Calculated properties

1. HfSiO4 in I4_1/amd, no. 141, Co atom occupying a Hf lattice site (Co_Hf), most stable geometry for each charge state: DD-r2SCAN (remark: the supercell may bias an open shell's anisotropy; not checked against measurements) slope of the formation energy with tensile biaxial strain in the (001) plane (charge -2, Fermi level at the valence band top) 2 meV/%, slope of the formation energy with tensile strain under uniaxial stress along [100] (charge -2, Fermi level at the valence band top, minimum over orientations) -6 meV/%, slope of the formation energy with tensile strain under uniaxial stress along [100] (charge -2, Fermi level at the valence band top, maximum over orientations) 8 meV/%
2. amorphous HfO2/amorphous InGaZn4O7 heterostructure, O atom (bonded to 1 Ga at 1.88 Å, 2 Zn at 1.97 to 2.02 Å and 1 Hf at 2.30 Å; 2.6 Å from the defect's centre; 0.8 Å into the amorphous InGaZn4O7 from the interface) at an O vacancy with added F (charge +1; 1.8 Å into the amorphous HfO2 from the interface) in a stack: HSE06 ΔSCF (remark: atoms' shifts narrowly missed their lab check; one small model of the interface) core-level O 1s binding-energy shift (relative to the same atom without the defect) 0.33 eV
3. Ta in place of one Ni atom 3.4 Å below the ferromagnetic Ni(100) surface: rev-vdW-DF2 height of Ta above the clean surface's top atoms -3.40 Å, displacement of Ta from the lattice site 0.05 Å, distance from Ta to the nearest Ni 2.49 Å, Bader charge of Ta 1.22 e, change in the slab's magnetic moment -4.5 μB, largest displacement of a host atom 0.12 Å
4. Cr segregant at the N-terminated Cu(111)/WC-type TaN(0001) coincidence interface, 1 solute per 0.66 nm², 4:3 surface unit cell match, twist angle 30°, TaN strain -0.6% and -0.6%: DFT (r2SCAN) (remark: not checked against measurements; an idealized interface, with no sites tried inside the TaN; the two sides sheared, so it depends on the coverage; the fracture surfaces are metastable) free-surface segregation energy from a substitutional site in bulk Cu (negative if bound) (solute on the TaN fracture surface) -2.22 eV
5. diamond (C), C–H complex (C_i–H_i), charge 0, Cs symmetry, local vibrational mode: the 4th highest of 7, a bend or wag of H across its bond to C: DFT (r2SCAN) harmonic wavenumber 1749 cm-1
6. TaC in Fm-3m, free-standing 1.34 nm thick (100) film, 6 atomic layers, 300 K, current along [001]: DFT (r2SCAN) (remark: not checked against measurements) ballistic conductance per width (Fermi level shifted by -0.2 eV) 14.5 G₀/nm, ballistic conductance per width (Fermi level shifted by -0.1 eV) 14.8 G₀/nm, ballistic conductance per width (Fermi level shifted by +0.1 eV) 15.2 G₀/nm, ballistic conductance per width (Fermi level shifted by +0.2 eV) 16.5 G₀/nm
7. Ta in Im-3m, randomly placed interstitial F atoms, 3.0 per 100 lattice sites: DFT-PBEsol density of states at the Fermi level 1.1 states/(eV atom)
8. the aqueous conversion of [Pt(SO4)(OH)2(H2O)3] (octahedral, singlet, ligand bound by 1 sulfuryl O) to [Pt(HSO4)(OH)3(H2O)2] (octahedral, singlet, ligand bound by 1 sulfuryl O, protonated at sulfuryl O), balanced by liquid water; ligand, in any protonation state: sulfate: ωB97M-V/SMD//B3LYP-D4 with no outer waters (remark: not checked against measurements) standard Gibbs energy change at 25 °C 3.4 kJ/mol
9. tetragonal SrTiO3 in I4/mcm, no. 140, Na–Sc complex (Na_Sr–Sc_Ti), charge -1, spin 1/2, about C1 symmetry, nucleus: Sr with 12 O at 2.63 to 2.88 Å, 2.87 Å from the atom with the most spin: PBEsol on HSE06 geometries (remark: this charge is never the stable one; some of the distortion may be the host's own) quadrupole coupling eQVzz/h of ⁸⁷Sr 8.11 MHz, net spin on the atom (in its Voronoi cell) -0.001 electrons
10. TiB2 in P6/mmm, no. 191, AlB2 prototype, [2-1-10] tensile loading, all other stresses zero: DFT (r2SCAN) (remark: past the first instability in r2SCAN) strain energy (at 20% tensile strain) 468.7 meV/atom, strain energy (at 22.5% tensile strain) 562.1 meV/atom, strain energy (at 25% tensile strain) 657.0 meV/atom, strain energy (at 27.5% tensile strain) 752.2 meV/atom, strain energy (at 30% tensile strain) 846.3 meV/atom, strain energy (at 32.5% tensile strain) 938.4 meV/atom
11. hexagonal La2O3, Ge–vacancy complex (Ge_La–v_O), defect charge 0, S = 1/2, O position (4 × La, d_avg = 2.39 Å), ~Cs point symmetry: PBEsol on HSE06 geometries (remark: this charge is never the stable one) net spin on all the Ge atoms 0.47 electrons, net spin on all the La atoms 0.24 electrons, net spin on all the O atoms 0.29 electrons
12. GaAs(110) + 8.9 Br/nm² (adsorbed on the bare surface), removal of one surface atom as GaBr3(g), 1.35 nm² slab cell: RPBE//r2SCAN+rVV10 (remark: not checked against measurements; a rebuilt layer, which a real surface needn't reach; an upper bound) removal energy (at the easiest site found, with any ligands taken from the surface) -0.16 eV
13. amorphous ternary oxide containing gallium and zinc in a mole ratio of 2 to 1, O atom (neighbours Zn at 1.86 Å (which has 3 O), Ga at 1.90 Å (4 O), Ga at 1.90 Å (4 O); 3.92 Å from the defect) at an O vacancy (charge +2; the missing O was bonded to 2 Ga and 1 Zn; nearest metals Ga at 2.0 Å, Ga at 2.3 Å, Zn at 2.5 Å, Ga at 3.1 Å and Ga at 3.4 Å): r2SCAN with a full core hole (remark: such values missed their lab check; a learned potential made the glass; includes a lasting rearrangement of the glass) shift of the onset of the O K-edge absorption (relative to the same atom without the defect) 0.04 eV, shift of the centroid of the O K-edge absorption (relative to the same atom without the defect) -0.19 eV
14. vertical stack of monolayer PtS2 (top) and polar monolayer CuGaP2Se6 (bottom), PtS2(√3×√3)/polar layer(1×1), interlayer twist 30°, polar layer strained to commensurability, its Cu side at the interface, its dipole toward the interface: rev-vdW-DF2 (remark: not checked against measurements; the polarity is only the starting one, as the polar layer doesn't keep both) electrostatic potential step (vacuum above minus below) -0.471 V
15. α-MoO3(010) (initially bare) after replacement of 5.4 O/nm² with 2 Cl per O, reaction O(surface) + Cl2(g) → 2 Cl(surface) + 1/2 O2(g), 1.29 nm² slab cell: rev-vdW-DF2//r2SCAN+rVV10 (remark: not checked against measurements; a rebuilt layer, which a real surface needn't reach; the slab may be too thin) mean reaction energy (from zero up to this coverage) 0.50 eV
16. wurtzite ZnO in P63mc, Ba on Zn's site, neutral, 1e20 defects/cm³, averaged over directions: PBEsol (partly with r2SCAN force constants) + T-matrix and Boltzmann transport (remark: the same calculation in r2SCAN missed its lab check; may not be converged in the phonon mesh) lattice thermal conductivity at 300 K (free paths limited by boundaries to 20 nm) 8.36 W/(m K), lattice thermal conductivity at 300 K (free paths limited by boundaries to 100 nm) 13.9 W/(m K), lattice thermal conductivity at 300 K (free paths limited by boundaries to 1000 nm) 19.1 W/(m K)